{"formula": "S2 Se6 Sn3 Ti1", "sg": "P3m1, no. 156", "case": "neutral Ti(Sn) defect (site 2 of 3), 36-atom cell", "xc": "GAM", "remark": "doubtful", "total spin moment per cell [μB]": 0.138, "largest local spin magnetic moment μ_spin [μB]": 0.117}